Task: estimate the LDA result for trigonal InGaAsSb [P3m1, trigonal].
Answer: volume 28.2 Å³/atom